Relaxed structures from a DFT study of a free-standing (100) film of 8 cation layers cut from non-polar orthorhombic (Pbcn) Hf0.5Zr0.5O2; indexed on a 4.9 × 5.7 × 5.2 Å cell, Hf and Zr in alternate planes, bare

They can include metastable forms, forms that only their symmetry keeps from distorting, and reference structures, such as a clean host or a free molecule. Many lattices were held, and may come from another functional. Learned potentials proposed many of the starting structures, and made any amorphous part.

A film (8 Hf, 32 O and 8 Zr atoms), relaxed in r2SCAN+rVV10:
48
Lattice="5.2088 0 0 0 5.6945 0 0 0 33.1" pbc="T T F"
O 2.767 1.085 7.024
O 2.306 3.945 7.032
Zr 3.42 2.708 8.018
Hf 1.672 5.565 8.085
O 0.007 0.979 8.784
O 5.121 3.846 8.819
O 2.499 1.493 9.49
O 2.587 4.348 9.502
Hf 0.984 2.732 10.256
Zr 4.166 5.548 10.253
O 4.851 1.651 11.282
O 0.312 4.489 11.311
O 2.927 0.023 11.934
O 2.224 2.885 11.922
Zr 3.627 1.835 12.964
Hf 1.54 4.673 12.973
O 0.043 0.224 13.818
O 5.162 3.073 13.824
O 2.547 0.636 14.348
O 2.614 3.478 14.343
Hf 1.052 1.882 15.192
Zr 4.152 4.714 15.197
O 4.884 0.829 16.244
O 0.336 3.664 16.257
O 2.27 2.059 16.844
O 2.931 4.893 16.856
Zr 3.663 1.007 17.904
Hf 1.554 3.84 17.909
O 5.201 2.245 18.757
O 0.059 5.087 18.752
O 2.653 2.648 19.277
O 2.563 5.498 19.283
Hf 1.066 1.05 20.127
Zr 4.187 3.888 20.137
O 4.887 0.006 21.166
O 0.382 2.838 21.178
O 2.293 1.234 21.789
O 2.964 4.072 21.819
Zr 3.649 0.176 22.847
Hf 1.621 2.991 22.844
O 0.018 1.377 23.598
O 0.107 4.232 23.61
O 2.692 1.877 24.281
O 2.598 4.745 24.316
Hf 0.933 0.158 25.015
Zr 4.394 3.015 25.081
O 0.297 1.776 26.067
O 5.049 4.637 26.076
